Simulation summary

According to DFT-PBE, V$_{3}$O$_{4}$ in Fd-3m, cubic (remark: not the ground state) has a degree of spin polarisation around E$_{F}$ of 30.16 % and a largest atomic spin magnetic moment of 1.477 Bohr magnetons.

According to WC, Co8Si3Ge in Pm has a degree of spin polarisation around E$_{F}$ of -6.98 % and a largest atomic spin magnetic moment of 0.325 Bohr magnetons.

At the DFT-PBE level, Sr$_{2}$Co$_{5}$Cd$_{5}$ in P-6m2, hexagonal shows a degree of spin polarisation around E$_{F}$ of -57.74 % and a largest atomic spin magnetic moment of 1.714 Bohr magnetons.

At the DFT-PBE level, MgVO$_{2}$S in P4/mmm, tetragonal (remark: doubtful) shows a degree of spin polarisation around E$_{F}$ of 72.85 %.

According to DFT-PBEsol, HfVN$_{2}$ in P4/mmm, tetragonal (remark: doubtful) has a degree of spin polarisation around E$_{F}$ of 37.23 % and a largest atomic spin magnetic moment of 0.832 Bohr magnetons.

At the DFT-PBE level, L12 Ni3Pd in Pm-3m shows a degree of spin polarisation around E$_{F}$ of -81.86 % and a largest atomic spin magnetic moment of 0.757 Bohr magnetons.

At the DFT-PBE level, rutile molybdenum dioxide in P4$_{2}$/mnm, tetragonal (lattice parameters set to PtO$_{2}$ values) shows a degree of spin polarisation around E$_{F}$ of 35.36 % and a largest atomic spin magnetic moment of 1.625 Bohr magnetons.

According to DFT-PBEsol, Mo$_{3}$Co in Pm-3n, cubic (lattice parameters set to Mo$_{3}$Ir values) has a degree of spin polarisation around E$_{F}$ of -23.53 % and a largest atomic spin magnetic moment of 1.290 Bohr magnetons.

According to DFT-PBEsol, a sheet of VS2 has a degree of spin polarisation around E$_{F}$ of 0.39 % and a largest atomic spin magnetic moment of 0.303 Bohr magnetons.

According to WC, MnPtNi$_{6}$ in Fm-3m, cubic (uniaxially strained by +2.25% along [001]) (remark: doubtful) has a degree of spin polarisation around E$_{F}$ of -45.67 %.

According to SCAN, WReS$_{2}$Se$_{2}$ in P-6m2, hexagonal (4 GPa) has a degree of spin polarisation around E$_{F}$ of 41.26 % and a largest atomic spin magnetic moment of 0.552 Bohr magnetons.

According to DFT-PBEsol, Fe$_{4}$Co in Fmmm, orthorhombic has a degree of spin polarisation around E$_{F}$ of 7.77 % and a largest atomic spin magnetic moment of 2.377 Bohr magnetons.